Calculations on the (010) face of Pt2GeSi2 in P21/m (3.6 Å thick film) with GGA-PBEsol yield a γ_surf of 1.16 J/m².

With MS0, we obtain for the (100) surface of BaCo2Ge2 in I4/mmm (4.0 Å film) (remark: doubtful: it includes the strain energy of another functional's geometry) a γ_surf of 1.14 J/m².

With r²SCAN, we obtain for the (10-10) face of Y2Ni3Cu in P63/mmc (13.2 Å thick film) a γ_surf of 1.41 J/m².

With HISS, we obtain for the (110) surface of inverse Heusler Mn2CoGa in F-43m (4.0 Å film) (remark: doubtful: it includes the strain energy of another functional's geometry) a γ_surf of 0.47 J/m².

With r2SCAN+D3(BJ)-ATM, we obtain for the (11-20) surface of CaCdPH in P63mc (8.4 Å film) (remark: doubtful: it includes the strain energy of another functional's geometry) a γ_surf of 0.86 J/m².

Calculations on the (110) face of Mn2GaGe in I4mm (5.7 Å thick film) with GGA-PBEsol (remark: doubtful) yield a γ_surf of 1.87 J/m².

With r²SCAN, we obtain for the (110) face of Fe5Pt3PdNi in P4mm (7.5 Å thick film) a γ_surf of 2.21 J/m².

With mBEEF, we obtain for the (010) surface of Ir2S3 in Pbcn (12.0 Å film) (remark: doubtful: it includes the strain energy of another functional's geometry) a γ_surf of 1.33 J/m².

Calculations on the (11-20) face of OsTlO3 in R-3 (10.9 Å thick film) with r²SCAN (remark: doubtful: it includes the strain energy of another functional's geometry) yield a γ_surf of 0.53 J/m².

With r²SCAN, we obtain for the (10-10) surface of Mg3Y3RhPd2 in P-62m (12.6 Å film) a γ_surf of 1.18 J/m².

Calculations on the (100) face of NbNiAs in Pnma (9.4 Å thick film) with HISS (remark: doubtful: it includes the strain energy of another functional's geometry) yield a γ_surf of 2.63 J/m².

With r²SCAN, we obtain for the (100) face of LaCu2InGe in P4/nmm (4.3 Å thick film) a γ_surf of 1.22 J/m².

With SevenNet-l3i5 (machine-learned potential), we obtain for the (001) face of perovskite SrIrO3 in Pnma (5.5 Å thick film) a γ_surf of 0.80 J/m².

With DFT-LDA, we obtain for the (10-10) surface of YNiSn in P-62m (12.5 Å film) (remark: doubtful: it includes the strain energy of another functional's geometry) a γ_surf of 1.63 J/m².

Calculations on the (010) face of HfCo6Zn5 in Cmmm (6.1 Å thick film) with MACE-MPA-0 (machine-learned potential) yield a γ_surf of 1.64 J/m².

With DFT-LDA, we obtain for the (111) face of L12 Cu3Zn (6.3 Å thick film) (remark: doubtful: it includes the strain energy of another functional's geometry) a γ_surf of 1.61 J/m².

Calculations on the (010) face of CuNbO3 in P-1 (18.0 Å thick film) with HISS (remark: doubtful: it includes the strain energy of another functional's geometry) yield a γ_surf of 0.61 J/m².

With HSE, we obtain for the (11-20) surface of Sr2MgZn in R3m (4.7 Å film) (remark: doubtful: it includes the strain energy of another functional's geometry) a γ_surf of 0.47 J/m².

Calculations on the (001) face of CrNi4 in I4/m (3.4 Å thick film) with r2SCAN+SOC yield a γ_surf of 2.21 J/m².

With GGA-PBEsol, we obtain for the (001) surface of Mg2Si in Pnma (12.0 Å film) a γ_surf of 0.85 J/m².

With r²SCAN, we obtain for the (100) face of BaAg2InSe4 in I-42m (3.6 Å thick film) a γ_surf of 0.37 J/m².

With r²SCAN, we obtain for the (100) face of MnRh5Cu2 in I4/mmm (9.4 Å thick film) (remark: doubtful) a γ_surf of 2.29 J/m².

Calculations on the (100) face of CoPt8 in I4/mmm (4.1 Å thick film) with MACE-MPA-0 (machine-learned potential) yield a γ_surf of 2.05 J/m².

With r²SCAN, we obtain for the (100) face of TaMo3CN in Imm2 (8.5 Å thick film) a γ_surf of 2.10 J/m².

With MACE-MPA-0 (machine-learned potential), we obtain for the (11-20) face of YSc2S3 in P-3m1 (3.7 Å thick film) a γ_surf of 0.86 J/m².

With vdW-DF3-opt2, we obtain for the (100) face of Ti5In2Bi in I4/mmm (4.2 Å thick film) (remark: doubtful: it includes the strain energy of another functional's geometry) a γ_surf of 1.41 J/m².

Calculations on the (010) surface of Cd3HgO4 in Pmn21 (12.7 Å film) with MACE-MPA-0 (machine-learned potential) yield a γ_surf of 0.51 J/m².

Calculations on the (11-20) face of BaMgAuZn in R3m (7.0 Å thick film) with HSE (remark: doubtful: it includes the strain energy of another functional's geometry) yield a γ_surf of 0.64 J/m².

Calculations on the (100) face of B3N2P in I-4m2 (6.9 Å thick film) with HISS (remark: doubtful: it includes the strain energy of another functional's geometry) yield a γ_surf of 1.38 J/m².

Calculations on the (110) face of Fr2KAlCl6 in Fm-3m (15.0 Å thick film) with r²SCAN yield a γ_surf of 0.24 J/m².

With DFT-LDA, we obtain for the (11-20) face of ordered PbS0.5Te0.5 in R3m (10.6 Å thick film) a γ_surf of 0.40 J/m².

With SevenNet-l3i5+D3(BJ) (machine-learned potential), we obtain for the (11-20) face of Ga2Al2NP3 in P3m1 (5.5 Å thick film) a γ_surf of 0.81 J/m².